First-principles data

Task: estimate the DFT-r2SCAN result for substitutional N at the O site in a-InGaZnO with In:Ga:Zn = 2:1:2 (mean across sites) (remark: a learned potential made the glass; not checked against measurements, and a related check on crystals missed; a single hole may be bound too weakly).
Answer: (+/0) thermodynamic transition level below the conduction band edge 0.57 eV, (0/-) thermodynamic transition level below the conduction band edge 0.44 eV, (+/0) thermodynamic transition level above the valence band edge 0.64 eV and (0/-) thermodynamic transition level above the valence band edge 0.76 eV

Task: estimate the DFT-r2SCAN result for substitutional F at the O site in a-InGaZnO with In:Ga:Zn = 1:1:2 (O site, first coordination shell in the undefected structure: 2 Ga (1.79, 1.85 Å) + 1 Zn (1.94 Å)) (remark: a learned potential made the glass; not checked against measurements; one site in one model; in a larger cell the conduction band may take its electrons).
Answer: (+/-) thermodynamic transition level below the conduction band edge -0.92 eV

Q: What does HISS give for self-trapped holes (a peroxide at charge +2) in amorphous In-Ga-Zn oxide (In:Ga:Zn = 1:2:1) (on atoms within a few Å of an O site at the top of the valence band, originally bonded to Ga at 1.92 Å, Zn at 1.92 Å, Zn at 1.95 Å, In at 2.41 Å) (remark: a learned potential made the glass; not checked against measurements, and a related check on crystals missed; a single hole may be bound too weakly; one site in one model; includes a lasting rearrangement of the glass)?
A: The (2+/+) thermodynamic transition level below the conduction band edge is 1.52 eV, the (+/0) thermodynamic transition level below the conduction band edge is 2.13 eV, the (2+/+) thermodynamic transition level above the valence band edge is 1.98 eV and the (+/0) thermodynamic transition level above the valence band edge is 1.36 eV.

Q: What does DD-PBE0 give for interstitial O in amorphous In-Ga-Zn-O with an In:Ga:Zn atomic ratio of 1:1:4 (at a site where it rests at charge 0 as a peroxide ion, with O bonded to Zn at 2.09 Å, Zn at 2.48 Å, In at 2.58 Å, and O bonded to Zn at 2.07 Å, In at 2.20 Å, In at 2.23 Å) (remark: a learned potential made the glass; not checked against measurements, and a related check on crystals missed; a single hole may be bound too weakly; one site in one model)?
A: The (0/-) thermodynamic transition level below the conduction band edge is 1.23 eV, the (-/2-) thermodynamic transition level below the conduction band edge is 1.51 eV, the (0/-) thermodynamic transition level above the valence band edge is 2.05 eV and the (-/2-) thermodynamic transition level above the valence band edge is 1.78 eV.

Q: What does DFT-r2SCAN give for interstitial H in amorphous In-Zn oxide (In:Zn = 1:2) (156-atom sample no. 6) (remark: a learned potential made the glass; not checked against measurements; the RPA puts such levels lower in energy; the trap may ionise in a larger cell)?
A: The +1/-1 transition level depth below the conduction band edge, from the global-minimum site of each charge state is -1.05 eV.

Task: estimate the DFT-HSE06 result for interstitial O in amorphous In-Ga-Zn-O with an In:Ga:Zn atomic ratio of 1:3:2 (site forming a peroxide in charge state 0, one O bonded to Ga (1.92 Å) and Zn (2.12 Å), the other to Ga (1.89 Å) and Zn (2.00 Å)) (remark: a learned potential made the glass; not checked against measurements, and a related check on crystals missed; a single hole may be bound too weakly; one site in one model).
Answer: (0/-) thermodynamic transition level below the conduction band edge 0.71 eV, (-/2-) thermodynamic transition level below the conduction band edge 1.47 eV, (0/-) thermodynamic transition level above the valence band edge 2.10 eV and (-/2-) thermodynamic transition level above the valence band edge 1.34 eV

Q: What does HSE06 (relaxed in HSE06) give for substitutional N at the O site in amorphous InGaZnO4 quenched at 3 K/ps (first coordination shell of the O site before defect formation: Ga 1.88 Å, Zn 2.02 Å, Zn 2.10 Å, In 2.29 Å) (remark: a learned potential made the glass; not checked against measurements, and a related check on crystals missed; the RPA puts such levels lower in energy; one site in one model; includes a lasting rearrangement of the glass)?
A: The (+/-) thermodynamic transition level below the conduction band edge is 0.55 eV.

Task: estimate the DD-PBE0 result for interstitial O in amorphous In-Ga-Zn-O with an In:Ga:Zn atomic ratio of 1:4:1 (site hosting a peroxo group at defect charge 0, one O having Ga and Zn neighbors at 1.90 and 2.00 Å respectively, its partner two Ga at 2.00 and 2.18 Å) (remark: a learned potential made the glass; not checked against measurements, and a related check on crystals missed; a single hole may be bound too weakly; one site in one model).
Answer: (0/-) thermodynamic transition level below the conduction band edge 2.37 eV, (-/2-) thermodynamic transition level below the conduction band edge 2.16 eV, (0/-) thermodynamic transition level above the valence band edge 1.78 eV and (-/2-) thermodynamic transition level above the valence band edge 1.98 eV

Task: estimate the HISS result for interstitial H in amorphous Ga-Zn oxide (Ga:Zn = 2:1) (168-atom sample no. 8) (remark: a learned potential made the glass; not checked against measurements).
Answer: energy below the CB edge at which the formation energies of the most stable +1 site and the most stable -1 site cross (hydride only for charge -1) 0.24 eV and +1/-1 transition level depth below the conduction band edge, from the global-minimum site of each charge state 0.27 eV

Task: estimate the DFT-r2SCAN result for an interstitial O2 molecule in amorphous In2O3 (at a site beside a void where it rests at charge 0 as a triplet O2 molecule, with O bonded to In at 2.50 Å, and O bonded to no metal) (remark: a learned potential made the glass; not checked against measurements, and a related check on crystals missed; one site in one model; in a larger cell the conduction band may take its electrons; includes a lasting rearrangement of the glass).
Answer: (0/2-) thermodynamic transition level below the conduction band edge 0.52 eV and (-/2-) thermodynamic transition level below the conduction band edge -0.01 eV

Q: What does DFT-r2SCAN give for N on O's site in amorphous In-Ga-Zn oxide (In:Ga:Zn = 2:1:1) (at an O site originally bonded to Zn at 1.98 Å, In at 2.07 Å, In at 2.15 Å, In at 2.28 Å) (remark: a learned potential made the glass; not checked against measurements, and a related check on crystals missed; a single hole may be bound too weakly; one site in one model)?
A: The (+/0) thermodynamic transition level below the conduction band edge is 0.16 eV, the (0/-) thermodynamic transition level below the conduction band edge is 0.65 eV, the (+/0) thermodynamic transition level above the valence band edge is 1.02 eV and the (0/-) thermodynamic transition level above the valence band edge is 0.53 eV.

Task: estimate the DFT-r2SCAN result for O-site N in amorphous In-Zn mixed oxide ([In]:[Zn] = 1:1) (on a fourfold-coordinated O site with In neighbors at 2.08, 2.09, 2.26 and 2.33 Å in the defect-free host) (remark: a learned potential made the glass; not checked against measurements, and a related check on crystals missed; a single hole may be bound too weakly; one site in one model).
Answer: (+/0) thermodynamic transition level below the conduction band edge 0.62 eV and (+/0) thermodynamic transition level above the valence band edge 0.29 eV

Task: estimate the HISS result for N on O's site in amorphous In-Ga-Zn oxide (In:Ga:Zn = 4:2:3) (at an O site originally bonded to Ga at 1.85 Å, In at 2.09 Å, In at 2.14 Å) (remark: a learned potential made the glass; not checked against measurements, and a related check on crystals missed; a single hole may be bound too weakly; one site in one model; includes a lasting rearrangement of the glass).
Answer: (0/-) thermodynamic transition level below the conduction band edge 0.50 eV and (0/-) thermodynamic transition level above the valence band edge 2.65 eV

Q: What does DFT-HSE06 give for N on O's site in amorphous In-Ga oxide (In:Ga = 1:1) (at an O site originally bonded to Ga at 1.84 Å, Ga at 1.86 Å, In at 2.08 Å) (remark: a learned potential made the glass; not checked against measurements, and a related check on crystals missed; the RPA puts such levels lower in energy; one site in one model)?
A: The (+/-) thermodynamic transition level below the conduction band edge is 0.43 eV.

Task: estimate the HISS result for O-site N in amorphous In-Ga mixed oxide ([In]:[Ga] = 1:2) (O site, original bond lengths 1.84 Å (Ga), 2.11 Å (In), 2.19 Å (In)) (remark: a learned potential made the glass; not checked against measurements, and a related check on crystals missed; a single hole may be bound too weakly; one site in one model).
Answer: (0/-) thermodynamic transition level below the conduction band edge 1.33 eV and (0/-) thermodynamic transition level above the valence band edge 2.68 eV

Q: What does HSE06 (relaxed in HSE06) give for O-site N in amorphous In-Ga mixed oxide ([In]:[Ga] = 1:5) (O site, first coordination shell in the undefected structure: 2 Ga (1.83, 1.85 Å) + 1 In (2.13 Å)) (remark: a learned potential made the glass; not checked against measurements, and a related check on crystals missed; one site in one model)?
A: The (+/0) thermodynamic transition level below the conduction band edge is 1.78 eV, the (0/-) thermodynamic transition level below the conduction band edge is 1.09 eV, the (+/-) thermodynamic transition level above the valence band edge is 1.88 eV, the (+/0) thermodynamic transition level above the valence band edge is 1.54 eV and the (0/-) thermodynamic transition level above the valence band edge is 2.23 eV.

Task: estimate the HISS result for interstitial O in amorphous In-Ga-Zn oxide (In:Ga:Zn = 2:1:3) (at a site where it rests at charge 0 as a peroxide ion, with O bonded to In at 2.16 Å, In at 2.25 Å, In at 2.29 Å, and O bonded to Zn at 2.07 Å, Zn at 2.10 Å) (remark: a learned potential made the glass; not checked against measurements, and a related check on crystals missed; a single hole may be bound too weakly; one site in one model; a lower form of another sort isn't counted).
Answer: (0/-) thermodynamic transition level below the conduction band edge 0.67 eV and (0/-) thermodynamic transition level above the valence band edge 2.47 eV

Q: What does DD-PBE0 give for substitutional N at the O site in a-InGaZnO with In:Ga:Zn = 5:1:3 (original O-site coordination: Ga, Zn and In at 1.79, 1.88 and 2.10 Å, respectively) (remark: a learned potential made the glass; not checked against measurements, and a related check on crystals missed; a single hole may be bound too weakly; one site in one model)?
A: The (+/0) thermodynamic transition level below the conduction band edge is 0.32 eV, the (0/-) thermodynamic transition level below the conduction band edge is 0.19 eV, the (+/0) thermodynamic transition level above the valence band edge is 2.48 eV and the (0/-) thermodynamic transition level above the valence band edge is 2.61 eV.

Q: What does DD-PBE0 give for O-site vacancy in amorphous quaternary In–Ga–Zn–O, In:Ga:Zn = 5:1:6 (S4 (162-atom structural model)) (remark: a learned potential made the glass; not checked against measurements; corrected for the glass's own relaxation)?
A: The +2/0 transition level depth below the conduction band edge, from the global-minimum site of each charge state is 0.01 eV.

Task: estimate the DFT-r2SCAN result for O-site F in amorphous Ga-Zn mixed oxide ([Ga]:[Zn] = 1:1) (on O site, pre-defect bond distances 1.91 Å to Ga and 1.98/2.00/2.02 Å to Zn) (remark: a learned potential made the glass; not checked against measurements; one site in one model; in a larger cell the conduction band may take its electrons).
Answer: (+/-) thermodynamic transition level below the conduction band edge -0.91 eV

Task: estimate the HISS result for a-In-Ga-O (In:Ga = 3:1) containing an O_i defect (site forming a peroxide in charge state 0, one O bonded to Ga (1.96 Å) and In (2.20 Å), the other to Ga (1.88 Å) and In (2.56 Å)) (remark: a learned potential made the glass; not checked against measurements, and a related check on crystals missed; one site in one model).
Answer: (0/2-) thermodynamic transition level below the conduction band edge 1.17 eV and (0/2-) thermodynamic transition level above the valence band edge 2.08 eV

Q: What does DD-PBE0 give for interstitial O in amorphous In-Ga-Zn oxide (In:Ga:Zn = 3:2:1) (at a site where it rests at charge 0 as a peroxide ion, with O bonded to Ga at 1.93 Å, In at 2.28 Å, and O bonded to In at 2.25 Å) (remark: a learned potential made the glass; not checked against measurements, and a related check on crystals missed; a single hole may be bound too weakly; one site in one model; includes a lasting rearrangement of the glass; a lower form of another sort isn't counted)?
A: The (0/-) thermodynamic transition level below the conduction band edge is 0.16 eV and the (0/-) thermodynamic transition level above the valence band edge is 3.20 eV.

Q: What does DFT-HSE06 give for O-site Cl in amorphous In-Ga mixed oxide ([In]:[Ga] = 2:1) (on a fourfold-coordinated O site with In neighbors at 2.08, 2.14, 2.15 and 2.40 Å in the defect-free host) (remark: a learned potential made the glass; not checked against measurements; one site in one model; includes a lasting rearrangement of the glass)?
A: The (+/-) thermodynamic transition level below the conduction band edge is -0.81 eV.

Q: What does r²SCAN+rVV10 + spin-orbit coupling give for Bi-for-N substitution in a suspended h-BN monolayer (remark: the conduction band edge is a weakly bound state; such values missed their lab check)?
A: The (+/0) thermodynamic transition level below the conduction band edge is 5.10 eV and the (0/-) thermodynamic transition level below the conduction band edge is 0.42 eV.

Q: What does HISS give for N on O's site in amorphous In-Ga-Zn oxide (In:Ga:Zn = 3:1:2) (at an O site originally bonded to Ga at 1.88 Å, Zn at 1.98 Å, In at 2.11 Å, In at 2.27 Å) (remark: a learned potential made the glass; not checked against measurements, and a related check on crystals missed; a single hole may be bound too weakly; one site in one model; may include the glass's own relaxation; a lower form of another sort isn't counted)?
A: The (+/0) thermodynamic transition level below the conduction band edge is 0.79 eV, the (0/-) thermodynamic transition level below the conduction band edge is 1.75 eV, the (+/0) thermodynamic transition level above the valence band edge is 2.26 eV and the (0/-) thermodynamic transition level above the valence band edge is 1.30 eV.

Task: estimate the HISS result for N on O's site in amorphous In-Ga-Zn oxide (In:Ga:Zn = 2:2:1) (at an O site originally bonded to Ga at 1.85 Å, Ga at 1.86 Å, In at 2.25 Å) (remark: a learned potential made the glass; not checked against measurements, and a related check on crystals missed; a single hole may be bound too weakly; one site in one model).
Answer: (+/0) thermodynamic transition level below the conduction band edge 1.80 eV, (0/-) thermodynamic transition level below the conduction band edge 0.88 eV, (+/0) thermodynamic transition level above the valence band edge 1.58 eV and (0/-) thermodynamic transition level above the valence band edge 2.50 eV

Q: What does DFT-HSE06 give for N_O in a-Ga2O3 (3-fold O site, pre-defect bonds to Ga of 1.82/1.91/1.95 Å) (remark: a learned potential made the glass; not checked against measurements, and a related check on crystals missed; a single hole may be bound too weakly; one site in one model)?
A: The (+/0) thermodynamic transition level below the conduction band edge is 1.59 eV, the (0/-) thermodynamic transition level below the conduction band edge is 1.20 eV, the (+/0) thermodynamic transition level above the valence band edge is 2.09 eV and the (0/-) thermodynamic transition level above the valence band edge is 2.47 eV.

Q: What does HISS give for O-site N in amorphous In-Zn mixed oxide ([In]:[Zn] = 5:1) (on O site, pre-defect bond distances 2.07 Å to Zn and 2.16/2.19/2.33 Å to In) (remark: a learned potential made the glass; not checked against measurements, and a related check on crystals missed; a single hole may be bound too weakly; one site in one model)?
A: The (0/-) thermodynamic transition level below the conduction band edge is 1.15 eV and the (0/-) thermodynamic transition level above the valence band edge is 1.65 eV.

Q: What does DFT-r2SCAN give for interstitial H in amorphous In-Ga-Zn-O with an In:Ga:Zn atomic ratio of 3:1:1 (S7 (168-atom structural model)) (remark: a learned potential made the glass; not checked against measurements; the RPA puts such levels lower in energy; the trap may ionise in a larger cell)?
A: The +1/-1 transition level depth below the conduction band edge, from the global-minimum site of each charge state is -0.97 eV.

Q: What does DFT-r2SCAN give for O-site N in amorphous Ga-Zn mixed oxide ([Ga]:[Zn] = 1:5) (on a fourfold-coordinated O site with Zn neighbors at 1.89, 1.94, 1.96 and 2.19 Å in the defect-free host) (remark: a learned potential made the glass; not checked against measurements, and a related check on crystals missed; a single hole may be bound too weakly; one site in one model)?
A: The (+/0) thermodynamic transition level below the conduction band edge is 0.82 eV, the (0/-) thermodynamic transition level below the conduction band edge is 0.45 eV, the (+/0) thermodynamic transition level above the valence band edge is 0.56 eV and the (0/-) thermodynamic transition level above the valence band edge is 0.93 eV.

Q: What does DFT-HSE06 give for V_O in a-In-Zn-O (In:Zn = 1:5) (avg. of 8 O sites, NN = 4 Zn) (remark: a learned potential made the glass; not checked against measurements; the RPA puts such levels lower in energy; some of its traps are shallow in r2SCAN, and may ionise in a larger cell)?
A: The (2+/0) thermodynamic transition level below the conduction band edge is -0.46 eV, the energy separation EC − ET for the +2/0 transition, each charge state having made any downhill hop is -0.47 eV and the Ec − Et(+2/0), both charges kept at one site is -0.34 eV.